First-principles data

Formula, Symmetry, System, Functional, Remark, Result
N vacancy near the Si3N4/polar-Al0.25Ga0.75N interfaces, -, "amorphous Si3N4 on Al0.25Ga0.75N(000-1) (N face), interface no. 2, 1.8 Å from the interface into the Si3N4, site with 3 Si nearest neighbours", HISS, one site in one model; shallow levels aren't counted, equilibrium trap charge state with the Fermi level at Ev of Al0.25Ga0.75N 3 e; q (EF at Al0.25Ga0.75N CBM) -1 e
clean Ir(111) surface, -, "surface Ir atom (bonded to H and 9 Ir; 0.1 Å above the adsorbate-free surface's top heavy atom) beside reacted Ru(EtCp)2 (split into C14H17Ru (on Ir) and H (on Ir)), coverage 0.98 × 10¹⁴ cm⁻²", PBEsol ΔSCF on r2SCAN+rVV10 geometries, "its lab check passed, but had no case like this; other products may be lower", "Ir 4f7/2 BE (vs. EF, one-point calibration to experiment) 60.60 eV; binding energy offset of the iridium 4f7/2 photoemission peak from the substrate's own peak -0.21 eV"
the gas-phase dissociative electron attachment e⁻ + IrCp(PF3) → IrCp⁻ + PF3, -, -, ωB97M-V//ωB97X-D3(BJ), not checked against measurements; a ground state's spin is unsure, thermodynamic threshold (T = 0 K) 1.67 eV
"Σ67 STGB in fcc Au (GB plane (337), rotation axis [1-10])", -, -, r2SCAN, not checked against measurements; a lower structure may exist; may depend on the cell's size, W_sep referenced to bulk-cut surfaces after relaxation 1.77 J/m^2
"AlMe3 adsorbed on bare Ge(100), with buckled dimers (p(2×2))", -, "coverage 0.78 × 10¹⁴ cm⁻², molecular state", ωB97M-V//r2SCAN+rVV10, "the same calculation in r2SCAN+rVV10 missed its lab check; counts from the monomer, though the vapour can be largely dimers; at best metastable, as a reacted form is lower in r2SCAN+rVV10", "energy of adsorption, negative when adsorption is favorable -0.75 eV"
4H-SiC, -, "Ga–C complex (Ga(Si)–C(i)), 4H polytype, charge state +1, point group Cs", r2SCAN, -, C-C bond distance at the defect site 1.251 Å; total magnetic moment (spin contribution) 0 μB
amorphous In-Zn oxide (In:Zn = 1:5), -, "O atom (bonded to 1 In and 3 Zn; 3.68 Å from the defect) at an O vacancy (charge +2; the missing O was bonded to 4 Zn; nearest metals Zn at 1.7 Å, Zn at 2.1 Å, Zn at 2.9 Å, Zn at 2.9 Å and Zn at 3.0 Å)", HSE06 on r2SCAN geometries, such values missed their lab check; a learned potential made the glass, ¹⁷O quadrupolar coupling constant C_Q 4.51 MHz
gaseous ZrO(OH)2, -, name: dihydroxooxozirconium, ωB97M-V//ωB97X-D3(BJ), -, energy of the relaxed cation relative to the cation at the neutral geometry -1.16 eV; energy change on structural relaxation of the anion after vertical electron attachment -0.15 eV
gas-phase dissociative ionization e⁻ + BMe2(NEtMe) → BMe(NEtMe) + CH3⁺ + 2 e⁻, -, -, r2SCAN-D4//ωB97X-D3(BJ), not checked against measurements, thermodynamic threshold (T = 0 K) 14.12 eV
hexagonal TaN, "P-6m2, hexagonal", "WC-type, [2-1-10] tension under a constant hydrostatic pressure of 8 GPa, other stress components relaxed, stress and strain relative to the hydrostatic state", PBEsol, -, true stress in tension at 15% strain 60.1 GPa; true stress in tension at 17.5% strain 64.7 GPa; true stress in tension at 20% strain 67.5 GPa; true stress in tension at 22.5% strain 68.4 GPa; true stress in tension at 23.7% strain 68.5 GPa; true stress in tension at 25% strain 68.4 GPa
bare Cu(111), -, "ordered monolayer of the carboxylic acid C3H6O2 (R-COOH → RCOO* + ½ H2, R = ethyl), 5.21 molecules per nm², 2 per cell", r2SCAN+rVV10 on rev-vdW-DF2 geometries, not checked against measurements, grafting energy per molecule from the vapour onto the ungrafted surface (favourable when negative) -0.93 eV; work function of the surface without the monolayer 4.95 eV
pre-reaction complex of the gas-phase protolysis ScCl3 + HCOOH → Sc(HCOO)Cl2 + HCl, -, spin multiplicity 1, r2SCAN-D4//ωB97X-D3(BJ), not checked against measurements, relative enthalpy ΔH at 298 K (isolated reactants taken as zero) -154.2 kJ/mol
bcc Mo(110)/bcc W(110) (4 ML)/bcc Mo(110) trilayer, -, "stacking listed from the bottom, up to 0.4% strain, close-packed rows aligned", r2SCAN, an idealized interface, "bottom Mo net Bader charge per unit interface area 0.7 e/nm²; Bader charge per area on the W (positive = electron loss) -1.4 e/nm²; Bader charge transfer per unit area, top Mo (positive when this Mo donates electrons) 0.7 e/nm²"
NF3 adsorbed on bare α-Al2O3(0001), -, "coverage 0.73 per nm², reacted: split into NO (with O from the surface, unbound) and 3 × F (on Al), 3 F-N bonds opened", r2SCAN+rVV10, not checked against measurements; other products may be lower, energy change on reactive adsorption of the gas-phase molecule (negative if exothermic) -6.69 eV
gas-phase reaction CH3C(O)OH + Si(OCH3)(OSiH3)3 → Si(OH)(OSiH3)3 + CH3OC(CH3)O, -, second reactant: a molecular model of a methoxy group; surface modeled: silica, ωB97X-D3(BJ), -, entropy of reaction at 298 K and 1 bar 0.5 J/(mol K); zero-point vibrational energy contribution to the heat of reaction -1.3 kJ/mol
amorphous Ga-Zn oxide (Ga:Zn = 2:1), -, -, G0W0 from r2SCAN, a learned potential made the glass; larger cells give narrower gaps, calculated band gap counting localized tail states as band states 3.84 eV
Ta at the coincidence-site-lattice interface Ru(0001)/β-Si3N4(0001), -, "area per solute 1.58 nm², supercell with 25:3 surface cells, rotation angle 30°, in-plane strains in Si3N4 of 2.6% and 2.6%", PBEsol, "not checked against measurements; an idealized interface, with no sites tried inside the Si3N4", "lowest segregation energy, referenced to a substitutional site in bulk Ru (negative values favour segregation) -1.10 eV"
"e + SnBr2I → Br + SnBrI+ + 2e (dissociative ionization, gas phase)", -, -, PBE0-D3(BJ)//ωB97X-D3(BJ), not checked against measurements, thermodynamic threshold (T = 0 K) 10.57 eV
AlH2(N(CH3)3)(ads) → AlH2(ads) + N(CH3)3(ads) on Al3Sc(111) (Al/Sc-terminated), -, -, harmonic transition-state theory on rev-vdW-DF2, this method missed its lab check on barriers, "log10(k1/s⁻¹), forward step, T = 200 °C 7.2; log10(k1/s⁻¹), forward step, T = 300 °C 8.3; log10(k1/s⁻¹), forward step, T = 400 °C 9.1; log₁₀(k_−1/s⁻¹), reverse step, per site with θ = 1 for each reacting adsorbate, T = 300 °C 8.3"
Ca/F co-substituted anatase TiO2 with 1 Ca on the Ti sublattice and 2 F on the O sublattice per 8 f.u., -, "stress-free P-42m cell, most stable atomic arrangement found, axes from the ideal anatase unit cell (a ≤ b)", PBEsol on r2SCAN+rVV10 geometries, not checked against measurements, mean Born dynamical charge of titanium in the a direction 6.16 e; site-averaged b-axis Born effective charge of titanium 6.16 e; site-averaged BEC of Ti along c 5.44 e; mean Born dynamical charge of calcium in the a direction 2.41 e; site-averaged b-axis Born effective charge of calcium 2.41 e; site-averaged BEC of Ca along c 2.90 e
reaction Ti(N(CH3)2)2Cl2* → Ti(N(CH3)2)2Cl* + Cl* on Si-terminated C54-TiSi2(111), -, -, rev-vdW-DF2, -, TS Ti···Cl distance (bond cleavage) 3.30 Å; magnitude of the TS imaginary frequency with the slab atoms held fixed 92 cm⁻¹; net atomic Bader charges summed over the adsorbate in the transition state -1.22 e; zero-point energy correction to the forward activation energy -0.04 eV
zinc-blende CdS, "F-43m, cubic", P-for-S substitution (PS), r2SCAN, -, QTAIM charge of the P atom with the defect in the +2 charge state -0.07 e; QTAIM charge of the P atom with the defect in the +1 charge state -0.36 e; QTAIM charge of the P atom with the defect in the -1 charge state -0.87 e
Sc-substituted wurtzite AlN (16.7% cation-site substitution), -, "(0001) layer biaxially strained by +3%, one Al40Sc8N48 quasirandom cell, no configurational averaging", PBEsol, not checked against measurements, open-circuit longitudinal sound velocity along the c axis 8.89 km/s
"tetragonal (P42/nmc) HfO2 with Ce on 12.5% of the cation sites, with the dopants clustered on neighbouring sites", -, "stress-free, Hf28Ce4O64 cell", HSE06 on r2SCAN+rVV10 geometries, "not checked against measurements; the tetragonal cell is distorted, and is tetragonal only on average", calculated band gap Eg (counting any defect levels) 3.9 eV
"m-HfO2(-111), clean surface", -, "reaction Hf(acac)3* + Hacac(g) → Hf(acac)4* + H* (on O) at a top Hf atom (originally bonded to 6 O), A = 1.31 nm² per surface cell", r2SCAN+rVV10, not checked against measurements; a state may be metastable; crowded by its periodic images, reaction energy ΔE for taking up the ligand -0.67 eV
amorphous InGaZnO4 of low density (5.24 g/cm³), -, "H atom (neighbours Ga at 1.65 Å (which has 4 O), Zn at 1.75 Å (3 O); nearest O at 2.80 and 2.82 Å) at an O vacancy holding one H (charge 0; as H on metal; the missing O was bonded to 1 In, 1 Ga and 1 Zn; nearest metals Ga at 1.7 Å, Zn at 1.9 Å, Zn at 2.9 Å, In at 3.1 Å and In at 3.6 Å)", HSE06 on r2SCAN geometries, a learned potential made the glass; it may ionize in a larger cell, l = 0 component of the spin population in the atom's PAW augmentation sphere 0.002 electrons
Si-terminated bare CoSi2(111) surface (outermost trilayer Si-Co-Si), -, "C atom (bonded to O and S, and to Co of the surface) of intact adsorbed COS, coverage 0.91 × 10¹⁴ cm⁻²", r2SCAN on r2SCAN+rVV10 geometries, "at best metastable, as a reacted form is lower", "ground-state Bader charge of C 0.36 e; final-state Bader charge of C, including the core-hole charge -0.47 e; screening electrons gained by the adsorbate with the core hole (Bader count, which overstates charge transfer) 1.07"
"otherwise clean Si(001)-2×1, with one As atom in the nearest like top site that isn't bonded to the site", -, "reaction H* + H* → H2(g) (recombinative desorption) at neighbouring atoms of two dimers in one row (Si-H and Si-H), 2.36 nm² cell", rev-vdW-DF2//r2SCAN+rVV10, r2SCAN+rVV10 missed its lab check on barriers; a bare dimer is flat rather than buckled in some state; its electronic state is in doubt, activation energy 2.04 eV; reverse barrier from the adsorbed products 0.06 eV
SiH4 adsorbed on a bare GaSb(110) slab, -, "coverage 0.63 × 10¹⁴ cm⁻², molecular state", r2SCAN+rVV10, -, surface preparation energy (distortion to the adsorption geometry) 0.02 eV; energy cost of distorting the adsorbate from its free geometry to its adsorbed geometry 0.01 eV; interaction energy of adsorbate and substrate frozen in their adsorbed geometries -0.36 eV; dispersion component of the adsorption energy from the nonlocal correlation functional -0.15 eV; ΔZPE of adsorption 0.03 eV; highest harmonic wavenumber of the adsorbate 2261 cm⁻¹
cubic Fe, "Im-3m, cubic", "H hopping between interstitial positions, ferromagnetic, tunneling neglected, p(H2) = 1 bar, assuming a dilute solution and no compound formation", RPBE + harmonic transition-state theory, "this method missed its lab check on activation energies; rough, as the barrier is comparable to kT", base-10 logarithm of the permeability in atoms per meter per second at 100 °C 13.9; base-10 logarithm of the permeability in atoms per meter per second at 400 °C 16.3; base-10 logarithm of the permeability in atoms per meter per second at 800 °C 17.4
non-crystalline In-Ga oxide of metal composition In:Ga = 1:1, -, "O atom (bonded to 2 In and 1 Ga; 2.35 Å from the defect) at an O vacancy (charge 0; the missing O was bonded to 1 In and 3 Ga; nearest metals In at 1.5 Å, Ga at 1.6 Å, Ga at 2.7 Å, Ga at 2.7 Å and Ga at 3.1 Å)", HSE06 on r2SCAN geometries, such values missed their lab check; a learned potential made the glass; includes a lasting rearrangement of the glass, ¹⁷O quadrupolar coupling constant C_Q 6.30 MHz
the gas-phase dissociative ionization e⁻ + AlMe(NH2)2 → AlMe(NH2) + NH2⁺ + 2 e⁻, -, -, r2SCAN-D4//ωB97X-D3(BJ), not checked against measurements, thermodynamic threshold (T = 0 K) 15.43 eV